Computed values

DFT (r2SCAN) predicts that interstitial C in α-quartz SiO2 (P3221) (net spin 0 μB at charge 0 and 1 μB at charge -1) (remark: one vibration describes it poorly; such values missed their lab check) has a Huang–Rhys factor for lattice relaxation after the charge-state change -1 → 0, evaluated in charge state 0 of 76, an effective phonon energy at charge 0, 0/-1 configuration coordinate of 25 meV, a Huang–Rhys factor for lattice relaxation after the charge-state change 0 → -1, evaluated in charge state -1 of 39, an effective phonon energy at charge -1, 0/-1 configuration coordinate of 36 meV and a full width at half maximum of the emission band at 0 K for hole capture at charge -1 of 0.61 eV.
DFT (PBEsol) gives the polar Pca2₁ phase of Hf₀.₅Zr₀.₅O₂ with 6.25 cat.% Al and 3.12 cat.% W (stress-free, one quasi-random Zr15Hf14Al2WO64 cell) (remark: not checked against measurements) an average high-frequency dielectric constant ε∞ of 5.33.
hybrid DFT (HSE06) gives an O vacancy with added N near the interface of amorphous HfO2 on amorphous InGa3Zn2O8 (5.8 Å into the amorphous HfO2 from interface 1) (remark: one site in one model; this method missed its lab check) an isotropic 14N hyperfine parameter at the most spin-polarized atom in charge state 0 of 21.2 MHz.
LAK on r²SCAN geometries predicts that an In atom (neighbours O at 2.09, 2.14, 2.14, 2.14, 2.27 and 2.59 Å; nearest metal In at 3.03 Å; 3.8 Å from the defect) at an O vacancy (charge +1; the missing O was bonded to 1 In, 1 Ga and 2 Zn; nearest metals Zn at 1.8 Å, Zn at 2.1 Å, In at 2.1 Å, Ga at 2.4 Å and Zn at 3.5 Å) in amorphous In-Ga-Zn oxide (In:Ga:Zn = 1:1:2) (remark: a learned potential made the glass; it may ionize in a larger cell; this form is never the stable one in HSE06) has a Ns↑ − Ns↓ in the atom's PAW sphere of 0.003 electrons, a p-orbital spin population in the atom's PAW sphere of 0.000 electrons and an atomic d spin population ρd within the PAW radius of 0.000 electrons.
ωB97X-D3(BJ) gives gaseous SiHFCl⁺ (singlet, cation of: chlorofluorosilyl radical) an ω_1 (harmonic, 6 modes in ascending order) of 268 cm⁻¹, an ω_2 (harmonic, 6 modes in ascending order) of 560 cm⁻¹, an ω_3 (harmonic, 6 modes in ascending order) of 677 cm⁻¹, an ω_4 (harmonic, 6 modes in ascending order) of 807 cm⁻¹, an ω_5 (harmonic, 6 modes in ascending order) of 1067 cm⁻¹ and an ω_6 (harmonic, 6 modes in ascending order) of 2383 cm⁻¹.
LC-ωPBE-D3(BJ)/SMD//B3LYP-D4 gives aq. HO₂⁻ oxidation of SiHF₂-GeH₃ (Si-Ge bond, cluster model for SiGe) (3 further explicit waters, etchant at 1 mol/L, multistep oxidation) (remark: this method missed its lab check; ωB97M-V's barriers for Ge and SiGe are far above those from measured etch rates) a ΔG‡ at 25 °C (maximum rise in G from the reactants or any prior minimum) of 56.4 kJ mol⁻¹ and a per-bond log10 TST rate (rate in s⁻¹) for 1 M etchant at T = 25 °C of 2.9.
hybrid DFT (HSE06) predicts that the nitrogen-fluorine pair (NO–FO) in corundum (aluminum(III) oxide) (in its lowest form at each charge) (remark: its two charges lie on unlike sites or axes; not checked against measurements) has an E(+/0) - E_VBM of 2.36 eV, a shift per unit pressure of the (+1/0) defect level measured from the valence band edge, ET − EV of 0 meV/GPa and a rate of change with pressure of EC − ET for the (+1/0) level of 52 meV/GPa.
DFT (r2SCAN) predicts that a Ga atom (with a share of the trapped electrons; neighbours O at 1.86, 1.87 and 2.00 Å; nearest metal In at 2.77 Å; 1.63 Å from the defect) at an O vacancy (charge 0; the missing O was bonded to 1 In and 1 Ga; nearest metals In at 1.6 Å, Ga at 1.6 Å, In at 3.2 Å, Zn at 3.6 Å and Ga at 3.8 Å) in amorphous InGaZnO4 of low density (4.75 g/cm³) (remark: such values missed their lab check; a learned potential made the glass; the sign means little, as η is near 1) has a ⁷¹Ga quadrupole coupling constant (C_Q) of 17.6 MHz and an asymmetry parameter η of the electric field gradient tensor of 0.95.
rev-vdW-DF2 predicts that SiH₃OC(CH₃)(CHC(CH₃)(O))* → acac* + SiH₃* on Ir(111) (acac: acetylacetonate) (remark: this method missed its lab check; the path may rise further; the barrier may be far too high, as the path may not begin at the reactant's lowest pose; it probably has a faster way to split; only an estimate, as no saddle converged; further bonds break past the saddle) has a transition-state energy relative to the gas-phase reactant of -0.91 eV.
transition-state theory on rev-vdW-DF2//r²SCAN+rVV10 gives tetrakis(dimethylamido)hafnium adsorbed on a full inhibitor layer of 1,3-dimethylimidazol-2-ylidene (bound by IMe → C5H7N2* + ½ H2; 3.4 per nm²) on bare W(110) (1.48 nm² cell, gas at 10 Pa) (remark: not checked against measurements; with estimated vibrations) a log10(equilibrium coverage) of the molecularly adsorbed species at 250 °C, as a fraction of sites and with reactions neglected of -10.5.
r²SCAN+rVV10 predicts that a freestanding (100)-oriented Hf₀.₅Zr₀.₅O₂ thin film 6 cation layers thick, cut from the ferroelectric orthorhombic Pca2_1 phase (polar axis c, Hf and Zr in alternate planes, 1×2 cell, bare, doped with 1 Sr for Hf and 1 O vacancy per 51 Å² cell, dopants in the second cation layer at the face with the lower vacuum level before doping) (remark: this method missed its lab check; includes a lasting rearrangement of the host) has a segregation energy from the film's middle (negative if favorable) of -0.680 eV per Sr.
optB88-vdW//r²SCAN+rVV10 gives the reaction MoO2Cl2 → MoOCl2* + O* at a full inhibitor layer of pyridine (bound by pyridine → C5H4N* + H*; 3.8 per nm²) on clean C54-TiSi₂(001) (1.57 nm² cell) (remark: not checked against measurements; the slab has a lower form) a reaction energy from the separated reactants to the adsorbed products of -1.99 eV.